{"formula": "LiSr3OsO6", "sg": "R-3c, no. 167", "xc": "r2SCAN", "crystallographic density Dx [g/cm³]": 6.15, "formation energy with respect to competing phases [meV/atom]": -75, "cohesion energy [eV per atom]": 5.40}
{"formula": "ScGaO2", "sg": "P2_1/c, no. 14", "xc": "r2SCAN", "crystallographic density Dx [g/cm³]": 4.62, "formation energy with respect to competing phases [meV/atom]": 73, "cohesion energy [eV per atom]": 5.92, "density of states at the Fermi level [per eV per atom]": 0.05}
{"formula": "NiPd2F6", "sg": "P6_3/mcm, no. 193", "xc": "r2SCAN+U", "crystallographic density Dx [g/cm³]": 4.50, "formation energy with respect to competing phases [meV/atom]": 122}
{"formula": "Ba3Cu2Ga", "sg": "C2/m, no. 12", "xc": "r2SCAN", "crystallographic density Dx [g/cm³]": 4.46, "cohesion energy [eV per atom]": 2.96, "density of states at the Fermi level [per eV per atom]": 0.693}
{"formula": "WFe7C", "sg": "I-4m2", "xc": "r2SCAN", "crystallographic density Dx [g/cm³]": 9.45, "formation energy with respect to competing phases [meV/atom]": 226, "cohesion energy [eV per atom]": 5.17, "density of states at the Fermi level [per eV per atom]": 0.66}
{"formula": "DyMn3Si", "sg": "P4/nmm, no. 129", "xc": "r2SCAN", "crystallographic density Dx [g/cm³]": 6.75, "formation energy with respect to competing phases [meV/atom]": 47, "density of states at the Fermi level [per eV per atom]": 0.82}
{"formula": "Bi2FePdO6", "sg": "P2_1/c, no. 14", "xc": "r2SCAN+U+rVV10", "crystallographic density Dx [g/cm³]": 9.13, "formation energy with respect to competing phases [meV/atom]": 78}
{"formula": "SrTeF6", "sg": "R-3, no. 148", "xc": "r2SCAN", "crystallographic density Dx [g/cm³]": 4.98, "formation energy with respect to competing phases [meV/atom]": 129, "cohesion energy [eV per atom]": 4.05}
{"formula": "AlSn2Se5F", "sg": "C2/m, no. 12", "xc": "r2SCAN+rVV10", "crystallographic density Dx [g/cm³]": 5.29, "formation energy with respect to competing phases [meV/atom]": 44, "cohesion energy [eV per atom]": 3.80}
{"formula": "MgHf2Ta2C2", "sg": "I4/mmm, no. 139", "xc": "r2SCAN", "crystallographic density Dx [g/cm³]": 11.71, "formation energy with respect to competing phases [meV/atom]": 49, "cohesion energy [eV per atom]": 7.11, "density of states at the Fermi level [per eV per atom]": 0.51}
{"formula": "CuTaO3", "sg": "P-1, no. 2", "xc": "r2SCAN", "crystallographic density Dx [g/cm³]": 6.47, "cohesion energy [eV per atom]": 6.30}
{"formula": "Sr2RhCu2", "sg": "Immm", "xc": "r2SCAN", "crystallographic density Dx [g/cm³]": 6.10, "formation energy with respect to competing phases [meV/atom]": 47, "cohesion energy [eV per atom]": 3.50, "density of states at the Fermi level [per eV per atom]": 0.42}
{"formula": "CdTi2Se4", "sg": "Fd-3m, no. 227", "xc": "r2SCAN", "crystallographic density Dx [g/cm³]": 5.23, "formation energy with respect to competing phases [meV/atom]": 49, "cohesion energy [eV per atom]": 4.08, "density of states at the Fermi level [per eV per atom]": 0.53}
{"formula": "Sc2GeSe5", "sg": "P2_1/c, no. 14", "xc": "r2SCAN+rVV10", "crystallographic density Dx [g/cm³]": 4.59, "formation energy with respect to competing phases [meV/atom]": 64, "cohesion energy [eV per atom]": 4.53}
{"formula": "ZnZrN2", "sg": "P6_3mc, no. 186", "xc": "r2SCAN", "crystallographic density Dx [g/cm³]": 6.24, "formation energy with respect to competing phases [meV/atom]": -54, "cohesion energy [eV per atom]": 5.31}
{"formula": "Hf6Nb2Mn11", "sg": "P-6m2, no. 187", "xc": "r2SCAN", "crystallographic density Dx [g/cm³]": 10.00, "formation energy with respect to competing phases [meV/atom]": 61, "cohesion energy [eV per atom]": 4.66, "density of states at the Fermi level [per eV per atom]": 0.73}
{"formula": "Mo4B", "sg": "P4/mbm, no. 127", "xc": "r2SCAN", "crystallographic density Dx [g/cm³]": 9.64, "formation energy with respect to competing phases [meV/atom]": 95, "cohesion energy [eV per atom]": 5.86, "density of states at the Fermi level [per eV per atom]": 0.56}
{"formula": "TiO2", "sg": "C2/c", "xc": "r2SCAN", "crystallographic density Dx [g/cm³]": 2.74, "formation energy with respect to competing phases [meV/atom]": 128, "cohesion energy [eV per atom]": 6.65, "measured": "TiO2 (phase not stated): cohesive energy 6.59 eV per atom (atomization enthalpy at 298 K, from measured heats, thermochemical cycle); TiO2 (α): density 4.14 g/cm³"}
{"formula": "SrBiMnFeO5", "sg": "P4/nmm, no. 129", "xc": "r2SCAN", "crystallographic density Dx [g/cm³]": 6.86, "cohesion energy [eV per atom]": 4.84}
{"formula": "Hf5Fe2Cu", "sg": "P4/mmm, no. 123", "xc": "r2SCAN", "crystallographic density Dx [g/cm³]": 12.73, "formation energy with respect to competing phases [meV/atom]": 71, "cohesion energy [eV per atom]": 5.71, "density of states at the Fermi level [per eV per atom]": 0.63}
{"formula": "In4C", "sg": "I4/mmm, no. 139", "xc": "r2SCAN", "crystallographic density Dx [g/cm³]": 6.05, "formation energy with respect to competing phases [meV/atom]": 271, "cohesion energy [eV per atom]": 3.17, "density of states at the Fermi level [per eV per atom]": 0.37}
{"formula": "Ni3Mo2N4", "sg": "Pc, no. 7", "xc": "r2SCAN", "crystallographic density Dx [g/cm³]": 7.14, "formation energy with respect to competing phases [meV/atom]": 68, "cohesion energy [eV per atom]": 5.16, "density of states at the Fermi level [per eV per atom]": 0.25}
{"formula": "LaTa4O12", "sg": "Im-3m, no. 229", "xc": "r2SCAN", "crystallographic density Dx [g/cm³]": 7.16, "formation energy with respect to competing phases [meV/atom]": 104, "cohesion energy [eV per atom]": 7.18, "density of states at the Fermi level [per eV per atom]": 0.20}
{"formula": "Mn3Ir9B4", "sg": "P-6m2, no. 187", "xc": "r2SCAN", "crystallographic density Dx [g/cm³]": 16.12, "cohesion energy [eV per atom]": 6.45, "density of states at the Fermi level [per eV per atom]": 0.331}